According to optB86b-vdW, Be2PdCl6 (C2/m) has an interchain binding energy of 120 meV/Å and a formation energy of a single chain from the most stable bulk polymorph of 147 meV/Å.
At the r²SCAN+rVV10 level, PtO₇N₂ (P2₁/c, #14) shows an interchain binding energy of 255 meV/Å.
According to r²SCAN+rVV10, IrO₇N₂ (C2/c, #15) has an interchain binding energy of 205 meV/Å.